Q: What does r2SCAN give for Al2Ga2MgSr in P-3m1?
A: The interband ε2 (0.5 eV) is 56, the interband ε2 (0.75 eV) is 24, the interband ε2 (1 eV) is 18, the interband ε2 (1.25 eV) is 17, the interband ε2 (1.5 eV) is 21 and the interband ε2 (2 eV) is 23.

Task: estimate the HSE06 result for Cl8Hg2Tc in C2/m.
Answer: calculated least direct gap 2.63 eV